Computed values

Within DFT-PBEsol, the point defect Bi_Sb (site 2 of 2) in In4Sb3Se [I-42m] (substitution level 1/12) is found to have a ΔE_sub of 0.2 eV.
The point defect Ga_Zr in AlB2-type zirconium diboride [P6/mmm] (substitution level 1/8) was studied in DFT (LDA), where its near-Fermi-level density of states (DOS, window half-width ≈ 0.4 eV) equals 0.104 states/eV per atom.
The (010) face of C4MoTi3 [C2/m] (film 7.6 angstroms in thickness) was studied in DFT-HSE06, where its calculated VBM–CBM gap equals 0.0 eV.
Within DFT-PBEsol, the point defect V_In^{0} (site 2 of 2) in GaIn3Sb4 [C2] (24-atom supercell, elemental reference states) is found to have an energy of formation of 0.8 eV.
The (11-20) face of C40 vanadium disilicide [P6222] (film 7.5 angstroms in thickness) was studied in DFT-PBEsol, where its surface energy equals 2.5 J m⁻².
The (10-10) face of PoZr [P63/mmc] (film 6.5 angstroms in thickness) was studied in PET-MAD-S 1.6 (machine-learned potential), where its surface energy equals 0.2 J m⁻².
The (110) face of zinc oxide (ZnO) [I4cm] (film 9.0 angstroms in thickness) was studied in DFT-r2SCAN, where its surface energy equals 1.1 J m⁻².
Within DFT-r2SCAN, a neutral Ni-on-Pt antisite in WPtNi2 [I-4m2] (36-atom cell, from the pure elements) is found to have an energy of formation of 0.7 eV.
Within DFT-PBEsol, AsF5K2O [I4mm] is found to have a formation enthalpy of -2.4 eV/atom.
Within HSE06+D3(BJ), the point defect Sb_S in Pt2SSe5Ti [P3m1] (substitution level 1/4) is found to have a ΔE_sub of 0.5 eV.
Br6CsFrMn2 [P-6m2] was studied in DFT-r2SCAN (remark: not the ground state), where its Poisson's ratio (Voigt–Reuss–Hill average) equals 0.304, its longitudinal acoustic velocity (polycrystalline average) equals 2.257 km/s, its S-wave velocity of the polycrystalline material equals 1.197 km/s and its θD from the mean sound velocity equals 123.2 K.
Within DFT-r2SCAN, Br2IInK [P1] is found to have an average volume per atom of 39 Å^3/atom.
Within SCAN+rVV10, Se substituting for S in Pd3AgS4 [P42/m] (1 in 16) (remark: doubtful: it includes the strain energy of another functional's geometry) is found to have a ΔE_sub of 0.3 eV.
Within PET-OMAD-S+D3(BJ) (machine-learned potential), As3Ca3Mg6P2Sb [P31m] is found to have a S-wave velocity of the polycrystalline material of 3.388 km/s and a θD from the mean sound velocity of 397.8 K.
AgGeS2Se [C2/m] was studied in DFT (LDA), where its average volume per atom equals 22 Å^3/atom.
AsIn6Sb5 [P-1] was studied in r2SCAN+SOC, where its near-Fermi-level density of states (DOS, window half-width ≈ 0.4 eV) equals 0.510 states/eV per atom.